Calculated properties

Crystal	Space group	System	Functional	Remark	Result
tetragonal Al4Co5Cr(110)	No. 123	8.0 Å film	GGA-PBEsol	-	net magnetic moment μ 0.16 μ_B/atom
orthorhombic SnMgSr(001)	No. 62	4.4 Å film	PBEsol+D3(BJ)	doubtful: it includes the strain energy of another functional's geometry	E_surf 1.00 J/m^2
Ga2PtLa	-	(001)-cut slab, about 9 Å thick (on the ordered crystal's own axes)	optB88-vdW	-	work function φ 4.06 eV
rhombohedral Sr2AsCl	No. 166	-	PET-OMat-S (machine-learned potential)	-	B0 27 GPa
Y4CSb2	Fmmm	-	HSEsol+SOC	-	average DOS within approximately ±0.4 eV of the Fermi level 0.634 states/eV per atom
ScRuPtSn	I-4m2	(100) surface, 4.3 Å film	GGA-PBEsol	-	work function φ 3.75 eV
orthorhombic Ni2PdB	No. 63	Ga incorporated on the B sublattice, 1 in 6	HSE	-	average DOS within approximately ±0.4 eV of the Fermi level 0.376 states/eV per atom
Zr4S5SeTe2	Pm	-	rVV10	-	average DOS within approximately ±0.4 eV of the Fermi level 0.213 states/eV per atom; isotropic shear modulus μ (Hill approximation) 19.57 GPa; Young's modulus E in the Hill approximation 47.79 GPa; polycrystalline Poisson's ratio ν (Hill average) 0.221